Computed values

formula  symmetry  case  theory  remark  result  lab value
Sn2GeBr6  P-31m  -  LDA  -  hole conductivity effective mass (directional harmonic mean) 0.579 m₀  -
K2TlBr3  Immm  -  LDA  doubtful  hole conductivity effective mass (directional harmonic mean) 0.937 m₀  -
BeZn2Hg2Te5  Pm  -  WC  -  hole conductivity effective mass (directional harmonic mean) 0.085 m₀  -
Zr2TiS3Se3  Cm  -  r²SCAN+rVV10+SOC  -  hole conductivity effective mass (directional harmonic mean) 0.249 m₀  -
Pb3Sn2S3Se2  I4mm  -  WC  doubtful: the gap is so narrow that the bands may be inverted  hole conductivity effective mass (directional harmonic mean) 0.174 m₀  -
Ag2TeS2Se  Cmc21  -  MS1  -  hole conductivity effective mass (directional harmonic mean) 1.019 m₀  -
MgVI4  P2/m  -  rVV10  -  hole conductivity effective mass (directional harmonic mean) 2.498 m₀; Hill shear modulus 11.67 GPa; aggregate Young's modulus Y (VRH) 29.71 GPa; largest single-site spin moment (m_max) 2.741 μ_B; ν (Hill average) 0.273  -
NpO2F2  R-3m  atomically thin sheet, 3L  HSE06+D3(BJ)  -  hole conductivity effective mass (directional harmonic mean) 5.274 m₀; largest single-site spin moment (m_max) 0.816 μ_B  -
Y3Sc2InN6  Pmm2  -  HSE06  -  hole conductivity effective mass (directional harmonic mean) 0.421 m₀  -
InGaSe2  P-1  -  HLE16  -  hole conductivity effective mass (directional harmonic mean) 0.420 m₀  -
Al6PAs5  Cm  -  PBEsol  -  hole conductivity effective mass (directional harmonic mean) 0.250 m₀; Hill shear modulus 40.25 GPa; aggregate Young's modulus Y (VRH) 102.4 GPa; ν (Hill average) 0.272; Vickers hardness predicted by an empirical model 6.078 GPa  -
LaBiO4  I41/a  -  r2SCAN  doubtful  hole conductivity effective mass (directional harmonic mean) 3.251 m₀  -
HfTi3Pd4In2Sb2  C2  -  r2SCAN  -  hole conductivity effective mass (directional harmonic mean) 0.885 m₀  -
Cu3InTiSe4  P-43m  -  SCAN  -  hole conductivity effective mass (directional harmonic mean) 5.468 m₀  -
C3NH5Br  P-1  -  r2SCAN  doubtful  hole conductivity effective mass (directional harmonic mean) 3.468 m₀  -
Ag2HgSeI2  Cmc21  -  HSE06  -  hole conductivity effective mass (directional harmonic mean) 2.321 m₀  -
YNbN2O  Pmc21  -  r2SCAN  -  hole conductivity effective mass (directional harmonic mean) 0.931 m₀  -
Al2In2PAsSb2  Amm2  -  OFR2  -  hole conductivity effective mass (directional harmonic mean) 0.131 m₀; Al4PAsSb2–In4PAsSb2 mixing energy (Amm2 endmembers as reference) 8.204 meV atom⁻¹  -
CsRbH2Cl4  I422  -  SG4  doubtful  hole conductivity effective mass (directional harmonic mean) 1.669 m₀  -
Al2B4N5P  R3  -  r²SCAN+D3(BJ)  -  hole conductivity effective mass (directional harmonic mean) 1.312 m₀  -
SnTeO5  C2/c  -  PBEsol  doubtful  hole conductivity effective mass (directional harmonic mean) 3.010 m₀  -
AgGaP2S6  C2  -  mTASK  -  hole conductivity effective mass (directional harmonic mean) 0.958 m₀; optical transition energy (median) 7.356 eV  -
Cs4Au2Cu2TeSe2S  P1  -  LDA  doubtful  hole conductivity effective mass (directional harmonic mean) 0.455 m₀  -
BaPbCr2O8  I-4  -  OFR2  -  hole conductivity effective mass (directional harmonic mean) 1.711 m₀; BaCrO4–PbCrO4 mixing energy (I41/a endmembers as reference) 7.682 meV atom⁻¹  -
PbCd3Se4  I-42m  -  LDA  -  hole conductivity effective mass (directional harmonic mean) 0.782 m₀  -
SnPbHgO2Cl2  Cm  -  r2SCAN  -  hole conductivity effective mass (directional harmonic mean) 1.212 m₀; Hill shear modulus 13.27 GPa; aggregate Young's modulus Y (VRH) 34.33 GPa; ν (Hill average) 0.294; longitudinal sound velocity vl (polycrystalline) 2.585 km s⁻¹; aggregate shear-wave velocity VS 1.397 km s⁻¹  -
MgSiPAs  Cc  -  mTASK  -  hole conductivity effective mass (directional harmonic mean) 0.380 m₀  -
Y3NbO7  C2221  -  r2SCAN  -  hole conductivity effective mass (directional harmonic mean) 1.869 m₀; Hill shear modulus 82.84 GPa; aggregate Young's modulus Y (VRH) 209.1 GPa; ν (Hill average) 0.262; longitudinal sound velocity vl (polycrystalline) 6.930 km s⁻¹; aggregate shear-wave velocity VS 3.935 km s⁻¹  Y3NbO7 (Fm-3m): Young's modulus 236 GPa
Mg3ZnCd2S3Se3  Cm  -  r2SCAN  -  hole conductivity effective mass (directional harmonic mean) 0.535 m₀; MgZnSSe–MgCdSSe mixing energy (Cm endmembers as reference) -2.796 meV atom⁻¹  -
Sn2SiSe2S2  Cm  -  r2SCAN  doubtful  hole conductivity effective mass (directional harmonic mean) 0.320 m₀  -
MgZn4Se5  I-4  -  LDA  -  hole conductivity effective mass (directional harmonic mean) 0.233 m₀  -
CdBr2  R-3m  -  MVS  doubtful  hole conductivity effective mass (directional harmonic mean) 1.381 m₀  -